Calculated properties

According to r²SCAN+rVV10, the reaction 1/2 F2(g) → F(surface) on initially clean Au(111) after adsorption of 10.3 F atoms per nm² (0.87 nm² cell) (remark: this method missed its lab check; a rebuilt layer, which a real surface needn't reach) has a mean reaction energy between zero coverage and this coverage of -1.82 eV and an interval-averaged reaction energy (coverage from 6.9/nm² to the current coverage) of -1.73 eV.
At the DD-r²SCAN level, a vacancy of Ge next to interstitial H in zinc-blende SiGe (F-43m) (an ordered alloy, net spin 0 μB at charge -1 and 1 μB at charge -2) (remark: the same atoms are lower as another defect; the spin is unsure; from an extrapolated curve; such barriers missed their lab check, and real ones can be far lower) shows a hole capture barrier E_b (classical, CCD, initial charge state q = -2) of 0.89 eV.
According to r²SCAN molecular dynamics, one impact of a neutral 5 eV F atom on Si(100)-(2×1), with one F on each dimer atom (incident along the normal, aimed at a point 0.1 Å from the highest Si atom, on a line that passes 0.59 Å from F 1.5 Å above the top and 0.10 Å from Si at the top, slab at 0 K, depths below the host's highest atom, negative above it) (remark: the total energy wasn't well conserved; one trajectory, not a mean) has a potential energy change at 1.2 fs of -0.24 eV, a potential energy change at 9.9 fs of -0.18 eV, a potential energy change at 18.8 fs of 0.80 eV, a potential energy change at 32.9 fs of 0.39 eV, a potential energy change at 48.7 fs of 0.24 eV and a potential energy change at 66.1 fs of -0.13 eV.
According to rev-vdW-DF2//r²SCAN+rVV10, the reaction RuO4 → RuO3* + O* (dissociative adsorption) on TiN(100) surface without adsorbates (1.16 nm² cell) (remark: r2SCAN+rVV10 missed its lab check on barriers; a higher saddle may lie on the way; other bonds change too; the saddle covers only a later part of the step; the saddle covers only part of the step) has a reverse activation barrier E_a(rev) of 0.77 eV.
At the RPBE ΔSCF on r²SCAN+rVV10 geometries level, a C atom (in C9H15Pt; bonded to 3 C and Pt) of the adsorbed product of the step Pt(MeCp)Me3 → C9H15Pt* + H* (Pt(MeCp)Me3 dissociates at a C-H bond of the ring's methyl) on bare Pt(111) (coverage 0.94 per nm²) (remark: not checked against measurements; the program warned about the relaxation's electronic state; the product may have lower forms) shows a core-level C 1s binding-energy shift (relative to C bonded to 3 C and Pt in gaseous Pt(MeCp)Me3, after adding the adsorbate-free surface's work function) of -0.32 eV.
According to LAK on r²SCAN geometries, an O atom (neighbours Ga at 1.78 Å (which has 3 O), Ga at 1.92 Å (5 O), Ga at 1.94 Å (5 O); 3.02 Å from the defect) at an O vacancy with one H 2.1 Å away (charge 0; as H on metal; the missing O was bonded to 3 Ga; the metals nearest to the vacant site are Ga at 1.1 Å, Ga at 1.8 Å, Ga at 3.0 Å, Ga at 3.5 Å and Ga at 3.7 Å) in Ga2O3 with an amorphous structure (remark: a learned potential made the glass; this form is never the stable one in HSE06) has a s-projected atomic spin population (PAW sphere) of 0.006 electrons and a p spin population ρ_p inside the atom's PAW sphere of 0.074 electrons.
According to r²SCAN+rVV10, the band of the S-H stretch of hydrogen-bonded SH2 bonded to Zn (one mode per cell) at the reacting site after the step S-H* + HfCl4 → S-HfCl3* + HCl on sphalerite-type ZnS(110) with a 2:1 mix of molecular and dissociated (SH + H) H2S, totaling one molecule per surface Zn (1.2 nm² cell) (remark: the product may have lower forms; rough for a hydrogen-bonded group) has a fundamental frequency in the Morse oscillator model of 2013 1/cm.
At the GGA-PBEsol level, diffusion of the Al vacancy along the coincidence interface of NiAl(110) with O-terminated α-quartz SiO2(0001) (matched at 15:8 surface cells, rotated by 30°, SiO2 strained by 2.9% and 0.8%) (remark: the same calculation in r2SCAN missed its lab check; an idealized interface) shows an E_seg relative to the same defect in bulk NiAl (negative = bound) of -1.22 eV.